First-principles data

At the transition-state theory on HSE06-D3(BJ)//r2SCAN+rVV10 level, H2 adsorbed on a full inhibitor layer of trichloro(propyl)silane (bound by Si(nPr)Cl3 + H* → SiC3H7Cl2* + HCl; 2.7 per nm²) on a-Al₂O₃ with a surface OH coverage of 7.2 per nm² (surface cell area 1.11 nm²) (remark: r2SCAN+rVV10 missed its lab check on layers' densities and losses; one patch of a glass that a learned potential made; the slab has a lower form) shows an Arrhenius activation energy of molecular desorption at 250 °C of 0.04 eV, a log10(k_des/s⁻¹) for molecular desorption at 150 °C of 12.2, a log10(k_des/s⁻¹) for molecular desorption at 250 °C of 12.3, a log10(k_des/s⁻¹) for molecular desorption at 350 °C of 12.4 and a log10(k_des/s⁻¹) for molecular desorption at 450 °C of 12.4.

At the r2SCAN+rVV10 level, a near-interface Si dangling bond with three Si back-bonds at Al₂O₃/Si(001) (0.9 Å into the Si from interface 1, the upper (001) face of Si against Al2O3, total charge 0, reaction: Si• + HF → Si-F + H) (remark: one path at one site in one model; the released atom ends up bonded, not free; more than one step, with one saddle converged; not checked against measurements) shows an E_a,rev of 0.40 eV.

According to r2SCAN ΔSCF on r2SCAN+rVV10 geometries, a surface Al atom (bonded to 3 N, and to C of the adsorbate; level with the adsorbate-free surface's top heavy atom) beside intact adsorbed AlMe2Cl on clean (101̄0)-oriented AlN surface (adsorbed at an areal density of 1.08/nm²) (remark: its lab check passed, but had no case like this; its calibration, in a metal, may not carry over; at best metastable, as a reacted form is lower) has a binding energy E_b of the aluminum 2p3/2 level with respect to the vacuum level of the surface without adsorbates (calibrated to one measured line) of 78.31 eV.

At the r2SCAN+rVV10 level, polar orthorhombic (Pca21) Hf0.5Zr0.5O2 with Ce on 9.38% of the cation sites (stress-free, one quasi-random Zr15Hf14Ce3O64 cell, uniform polarization reversal with oxygen crossing the cation planes, through Pbcm) shows a cell volume per cation at the saddle point of 33.44 Å³ and a calculated energy band gap (at the transition state) of 2.33 eV.

According to transition-state theory on rev-vdW-DF2//r2SCAN+rVV10, the reaction MoF6 → MoF5* + F* at a full inhibitor layer of pyridine (bound by pyridine → C5H4N* + ½ H2; 4.5 per nm²) on clean TiN (100) facet (1.78 nm² supercell, gas pressure 10 Pa) (remark: not checked against measurements; each molecule is taken to wait as the bound ion; from a constrained structure, not a true saddle; its electronic state is in doubt; the adsorbed precursor is ionized, so this holds only at about one per cell; the product can fall back, so it assumes a further step that takes 1 s; the top may be a constrained point on the way into the layer; with estimated vibrations) has a log10(net TOF / s⁻¹) at 250 °C, without competing reactions of -4.9, a log10(net TOF / s⁻¹) at 400 °C, without competing reactions of -4.1 and a log10(net TOF / s⁻¹) at 550 °C, without competing reactions of -4.3.

At the RPBE//rev-vdW-DF2 level, the reaction RhH(PF₃)₂* → RhH(PF₃)* + PF₃* on Si-terminated MnP-type RhSi(011) (axes b < a < c) (remark: this method puts whole depositions too far uphill) shows an energy of reaction with all species adsorbed separately of 0.48 eV.

At the ωB97M(2)//PBE0-D3(BJ) level, the gas-phase reaction GaMe3(NH3) → GaMe3 + NH3 (remark: this method missed its lab check) shows a bond dissociation energy at 298 K (as an enthalpy) of 67.0 kJ mol⁻¹.

According to r2SCAN on r2SCAN+rVV10 geometries, a surface Cu atom (bonded to 9 Cu, and to N of the adsorbate; 0.1 Å above the adsorbate-free surface's top heavy atom; one of 2 alike) beside intact adsorbed benzotriazole on bare Cu(111) slab (adsorbed at an areal density of 1.14/nm²) has a Bader effective charge of copper in the ground state of 0.16 e, a Q_Bader of Cu (final state, incl. core-hole charge) of 0.65 e and a range (max − min) of Cu 2p3/2 shifts over like atoms in the initial-state approximation of 0.07 eV.

At the PBEsol level, the perovskite modification of LaAlO₃ ((001) film at +3% biaxial strain, space group Imma, pseudocubic axes a ≤ b) (remark: not checked against measurements) shows a lattice constant a of 3.893 angstrom, a b of 3.893 angstrom, a cell parameter along the c axis of 3.692 angstrom, a formula unit volume V_fu of 55.95 Å³ and an average cation–anion–cation bond angle between linked octahedra of 165.9 deg.

At the RPBE//rev-vdW-DF2 level, the reaction Mo(C6H6)2* + O* → Mo(C6H6)* + cyclo[CH(O)CHCHCHCHCH]* on Mo(110) precovered with 9.1 O per nm² (1.75 nm² cell) (remark: the barrier may be far too high, as the path may not begin at the reactant's lowest pose; a lower path, on which other bonds change too, may exist; the clean surface's value is doubtful; DFT didn't follow the whole path; the clean surface's cell may differ in width; it binds differently on the clean surface) shows a ΔΔE_TS (covered − clean, each vs. gas phase) of 1.46 eV.

At the transition-state theory with Eckart tunneling on PW6B95-D3(BJ)//ωB97X-D3(BJ) level, the gas-phase reaction Hf(N(CH3)2)3Cp + cyclo[OSiH2OSiH2] → Hf(OSiH2OSiH2N(CH3)2)(N(CH3)2)2Cp (second reactant: a molecular model of a siloxane ring of two Si; surface modeled: silica) (remark: not checked against measurements; in ωB97M-V at 300 °C it's limited by collisions, so only an upper bound; overstated, as the saddle lies below the reactants) shows a base-10 logarithm of the limiting high-pressure rate constant k_∞ in cm³ molecule⁻¹ s⁻¹ at 100 °C of -9.6, a base-10 logarithm of the limiting high-pressure rate constant k_∞ in cm³ molecule⁻¹ s⁻¹ at 200 °C of -9.5, a base-10 logarithm of the limiting high-pressure rate constant k_∞ in cm³ molecule⁻¹ s⁻¹ at 300 °C of -9.5 and a base-10 logarithm of the limiting high-pressure rate constant k_∞ in cm³ molecule⁻¹ s⁻¹ at 400 °C of -9.5.

At the r2SCAN+rVV10 level, a single Mn adatom on monolayer 1T-HfS2 (remark: may depend on the cell and k-mesh) shows a shortest distance to an S atom at the most stable adsorption site of 2.27 angstrom, an adsorption height at the most stable site, measured from the clean surface's topmost atom of 0.80 angstrom, a Bader charge in the ground-state adsorption site of 0.98 e and a magnitude of the adatom's Hirshfeld magnetic moment (spin only) at the lowest-energy site of 3.91 μB.